Computed values

| formula | symmetry | system | method | remark | result |
|---|---|---|---|---|---|
| zinc-blende AlSb | - | substitutional tin impurity at the aluminum site (Sn(Al)), charge +1, no free-carrier scattering, 1e20 defects/cm³ | PBEsol (partly with r2SCAN force constants) + T-matrix and Boltzmann transport | the same calculation in r2SCAN missed its lab check on dopants that give free carriers; the defect's scattering is probably a little low | lattice thermal conductivity at 300 K (with only the defect's force-constant change) 36.6 W/(m K) |
| amorphous In-Ga-Zn oxide (In:Ga:Zn = 4:2:3) | - | O atom (bonded to 2 In and 1 Ga; 3.28 Å from the defect) at interstitial H (charge -1; as a hydroxyl; nearest metals Ga at 2.3 Å, Zn at 2.5 Å, Zn at 2.5 Å, Zn at 2.5 Å and Ga at 2.6 Å) | LAK on r2SCAN geometries | such values missed their lab check; a learned potential made the glass; it may ionize in a larger cell; metals trap two of the electrons, and in HSE06 such forms are almost never as stable as charge +1 | quadrupole coupling C_Q of ¹⁷O 3.53 MHz |
| dissociative electron capture by gaseous SiFClI₂ to give SiFI₂⁻ and atomic chlorine | - | - | CCSD(T)//ωB97X-D3(BJ) | not checked against measurements | thermochemical threshold energy at 0 K 1.42 eV |
| bond-scission step CH₃C(O)₂CHC(CH₃)O(a) → acac(a) + O(a) on the Rh(211) slab | - | acac: acetylacetonate | rev-vdW-DF2 | not checked against measurements | reaction energy (each species adsorbed separately) -0.82 eV |
| InGaZnO₄ | P2/m, #10 | hafnium-oxygen pair (Hf(In)–Oᵢ), Ga and Zn ordered in rows, charge -1, on the O site with 1 Zn at 1.98 Å and 3 In at 2.15 to 2.17 Å and the In site with 6 O at 2.15 to 2.21 Å, atom: Hf with 7 O at 2.04 to 2.26 Å, part of the defect | PBEsol ΔSCF on r2SCAN geometries | such values missed their lab check, which had only other elements; the frozen core may make Hf's shifts 10 to 20% too large | core-level Hf 4f binding-energy shift (relative to Hf on Ga's site at charge +1) -0.69 eV |
| hydroxylated monoclinic ZrO₂(-111) facet bearing 4.5 bridging OH groups per square nanometer | - | reaction O-H* + HfCl4 → O-HfCl3* + HCl, 1.33 nm² cell, gas at 10 Pa | transition-state theory on r2SCAN+rVV10 | this method missed its lab check on sticking probabilities; a higher saddle may lie on the way; an unconfirmed saddle; includes a rearrangement of the surface; the saddle covers only part of the step; the saddle may be that of another motion; with estimated vibrations | log10 of the net rate per site in s⁻¹, ignoring competing reactions (150 °C) -1.7; log10 of the net rate per site in s⁻¹, ignoring competing reactions (250 °C) 1.6; log10 of the net rate per site in s⁻¹, ignoring competing reactions (350 °C) 3.6; log10 of the net rate per site in s⁻¹, ignoring competing reactions (450 °C) 4.0 |
| H-terminated Si(111) (apart from the reaction site) | - | band of the umbrella of SiH3 bonded to Si (one mode per cell) at the reacting site after the step SiH4(g) → SiH3* + H* (at two neighbouring top atoms (bare Si and bare Si)), 1.2 nm² cell | GGA-PBEsol | the product may have lower forms | harmonic wavenumber 804 cm-1 |
| amorphous SiO₂ with 4.1×10¹⁴ OH/cm² | - | reaction O-[C4H12NSi]* + Hf(OiPr)4 → O-Hf(OiPr)3* + [C4H12NSi]OiPr (Hf(OiPr)4 = tetraisopropoxohafnium) at a full inhibitor layer of bis(dimethylamino)dimethylsilane (bound by SiMe2(NMe2)2 + H* → SiC4H12N* + C2H7N; 2.1 per nm²), 1.45 nm² cell, gas at 10 Pa | transition-state theory on rev-vdW-DF2//r2SCAN+rVV10 | not checked against measurements; an unconfirmed saddle; one patch of a glass that a learned potential made; the slab has a lower form; with estimated vibrations | log10 of the rate constant of the reaction from the adsorbed state in s⁻¹ (250 °C) -5.5 |
| freestanding nanosheet of polar Pmn2_1-phase HfO₂ with (100) faces and 8 cation layers | - | indexed on a 3.4 × 5.1 × 3.8 Å cell, bare | HSE06 on r2SCAN+rVV10 geometries | not checked against measurements; the k-mesh can miss a band edge | electron affinity (from the bulk band edge, mean of both faces) 0.98 eV |
| interstitial H near the interfaces of the Hf₀.₅Zr₀.₅O₂/SiO₂ stack on Si(001) | - | 1.0 Å into the Si from interface 1, the upper (001) face of Si against SiO2, bonded to 2 Si at charge +1, bonded to 1 Si at charge -1 | HSE | one site in one model; a metastable level; a lower state of another sort isn't counted; this method missed its lab check | transition level above valence band of Si (+1/0) 1.09 eV; transition level below conduction band of Si (+1/0) 0.03 eV; transition level above valence band of amorphous SiO2 (+1/0) 5.06 eV; transition level below conduction band of amorphous SiO2 (+1/0) 2.41 eV; transition level above valence band of amorphous Hf0.5Zr0.5O2 (+1/0) 4.20 eV; transition level below conduction band of amorphous Hf0.5Zr0.5O2 (+1/0) 1.11 eV |
| free-standing graphene with a four-atom hole (one C and its three neighbours) whose 6 rim atoms each carry one H | - | in a periodic sheet of 74 atoms | r2SCAN+rVV10 | - | work function 4.23 eV |
| CH₃NCH₂O* + O* -> CH₃NCHO* + OH* on Cu (111) | - | - | harmonic transition-state theory on rev-vdW-DF2 | this method missed its lab check on barriers | log10 of the forward rate constant in s⁻¹ (200 °C, per site at unit coverages) 6.9; log10 of the forward rate constant in s⁻¹ (300 °C, per site at unit coverages) 8.1; log10 of the forward rate constant in s⁻¹ (400 °C, per site at unit coverages) 9.0; log10 of the backward rate constant in s⁻¹ (300 °C, per site at unit coverages) -4.9 |
| gas-phase ion-pair dissociation e⁻ + RuFCl₃ → RuFCl₂⁺ + Cl⁻ + e⁻ | - | - | r2SCAN-D4//ωB97X-D3(BJ) | not checked against measurements; a ground state's spin is unsure | thermochemical threshold energy at 0 K 8.47 eV |
| bond scission of adsorbed SiH₂N(CH₃)₂ that gives N(CH₃)₂* and SiH₂* on the Si-terminated (10-12) surface of NbSi₂ | - | - | harmonic transition-state theory on optB88-vdW//rev-vdW-DF2 | the same calculation in rev-vdW-DF2 missed its lab check on barriers; the barrier may be too low, as DFT didn't follow the whole path | log10 of the forward rate constant in s⁻¹ (200 °C) 8.3; log10 of the forward rate constant in s⁻¹ (300 °C) 9.1; log10 of the forward rate constant in s⁻¹ (400 °C) 9.7; log10 of the backward rate constant in s⁻¹ (300 °C, per site at unit coverages) 8.2 |
| aqueous C5H7O2⁻ | - | singlet; ligand, in any protonation state: acetylacetonate | B3LYP-D4/C-PCM with no outer waters | - | zero-point energy 285.4 kJ/mol |
| CN adsorbed on Co(0001) | - | - | rev-vdW-DF2 | - | net Bader charge on the adsorbate -0.94 e; work function change on adsorption (one adsorbate per 0.85 nm²) 0.12 eV; highest harmonic wavenumber of the adsorbate 1524 cm-1 |
| gas-phase dissociation LaCl2(NHMe) → LaCl2 + NHMe | - | - | PBE0-D3(BJ)//ωB97X-D3(BJ) | not checked against measurements | bond dissociation energy at 0 K 3.79 eV |
| polar orthorhombic (Pca21) ZrO2 with Al on 6.25% of the cation sites and W on 3.12% of the cation sites | - | stress-free, one quasi-random Zr29Al2WO64 cell | GGA-PBEsol | not checked against measurements | mean optical permittivity 5.45 |
| RuAl(110) (clean surface) | - | C atom (in CH3AlCl; bonded to 3 H and Al) of reacted AlMeCl2 (split into CH3AlCl (on Ru) and Cl (on Al and Ru)), coverage 1.00 per nm² | PBEsol ΔSCF on r2SCAN+rVV10 geometries | its lab check passed, but had no case like this; other products may be lower | core-level C 1s binding energy (from the Fermi level, calibrated to one measured line) 283.21 eV |
| amorphous multicomponent oxide with In, Ga and Zn cations in a mole ratio of 2:1:3 | - | O atom (bonded to 3 In; to 4 In without the defect; 2.39 Å from the defect) at an O vacancy (charge +2; the missing O was bonded to 2 In, 1 Ga and 1 Zn; nearest metals In at 2.4 Å, In at 2.5 Å, Zn at 2.6 Å, Ga at 2.8 Å and Zn at 2.9 Å) | LAK on r2SCAN geometries | such values missed their lab check; a learned potential made the glass | quadrupole coupling C_Q of ¹⁷O 4.61 MHz |
| amorphous Ga-Zn oxide (Ga:Zn = 2:1) | - | Ga atom (bonded to 4 O; 3.40 Å from the defect) (the lower in coupling of 2 such) at an O vacancy holding two H (charge 0; as two H on metals; the missing O was bonded to 3 Ga; nearest metals Ga at 1.9 Å, Ga at 2.0 Å, Ga at 2.4 Å, Ga at 3.3 Å and Ga at 3.4 Å) | HSE06 on r2SCAN geometries | such values missed their lab check; a learned potential made the glass; the sign means little, as η is near 1 | quadrupole coupling C_Q of ⁷¹Ga 8.9 MHz |
| beta-Si₃N₄ | - | substitutional carbon impurity at the nitrogen site (C(N)), in its lowest form at each charge | HSE | not checked against measurements | change in formation energy at a hydrostatic volume change of -1.5% (charge +1, Fermi level at the valence band top) 31 meV; change in formation energy at a hydrostatic volume change of +1.5% (charge +1, Fermi level at the valence band top) -36 meV; change in formation energy at -2% biaxial strain in the (001) plane (charge +1, Fermi level at the valence band top) 431 meV; change in formation energy at +2% biaxial strain in the (001) plane (charge +1, Fermi level at the valence band top) -506 meV; change in formation energy at -1% strain under uniaxial stress along [100] in the most favourable orientation (charge +1, Fermi level at the valence band top) 67 meV; change in formation energy at +1% strain under uniaxial stress along [100] in the most favourable orientation (charge +1, Fermi level at the valence band top) -69 meV |
| In₂O₃ (bixbyite), (111) surface, no adsorbates | - | reaction InCl3(py)* + 3 H* (on O) → In vacancy holding 3 H + InCl3(py)(g) (py = pyridine) at a top In atom (originally bonded to 5 O), 1.78 nm² cell | r2SCAN+rVV10 | not checked against measurements; a state may be metastable; the last uptake includes an O atom's return to its site | desorption energy of the etch product 2.74 eV |
| HfF4(100) | - | reaction Hf* + pyridine(g) → Hf(py)* (py = pyridine) at a top Hf atom (originally bonded to 6 F), 1.52 nm² cell | ωB97M-V//r2SCAN+rVV10 | not checked against measurements | reaction energy of the ligand's uptake -1.93 eV |